Computed values

We ran transition-state theory on rev-vdW-DF2//r²SCAN+rVV10 on (cyclopentadienyl)tris(dimethylamido)hafnium adsorbed on a full inhibitor layer of butylamine (bound by BuNH2 → C4H10N* + ½ H2; 6.1 per nm²), less one molecule per cell, on pristine W(110) (in-plane cell area 1.48 nm²) (remark: not checked against measurements; with estimated vibrations) and found that its common logarithm of k_des in s⁻¹ for the molecularly adsorbed species leaving intact at 150 °C is 12.9.